{"compound": "gas-phase dissociation ScH(OMe)2⁻ → ScH(OMe)⁻ + OCH3", "method": "ωB97M-V//ωB97X-D3(BJ)", "remark": "not checked against measurements", "dissociation energy at 0 K [eV]": 4.68}
{"compound": "O-site N dopant in amorphous InGaZnO (In/Ga/Zn = 1/2/1)", "system": "mean over sites, Fermi level at the conduction band minimum, against ½N₂ and ½O₂", "method": "HISS", "remark": "a learned potential made the glass; not checked against measurements, and a related check on crystals missed", "formation energy (charge +1) [eV]": 6.29, "formation energy (charge -1) [eV]": 3.45}
{"compound": "3C-SiC", "space_group": "F-43m", "system": "Pt on C's site, charge +1, 1 unpaired electron, no free-carrier scattering", "method": "r2SCAN + T-matrix and Boltzmann transport", "remark": "this method missed its lab check on dopants that give free carriers; the defect's scattering is probably a little low; leaves out scattering by the defect's spin or reorientation", "threshold defect concentration (lowering the lattice thermal conductivity at 300 K by 10%) [cm⁻³]": 2.1e+18, "threshold defect concentration (lowering the lattice thermal conductivity at 300 K by 50%) [cm⁻³]": 3.4e+19}
{"compound": "amorphous Ga-Zn oxide (Ga:Zn = 1:1)", "system": "metal atom (of those within 4 Å) whose 1s level changes most at interstitial H (charge +1)", "method": "HSE06 ΔSCF on r2SCAN geometries", "remark": "not checked against measurements; a learned potential made the glass; some sites include a lasting rearrangement of the glass", "scatter (1σ) of the core-level Ga 2p binding-energy shift (over 5 sites where that is Ga) [eV]": 0.27}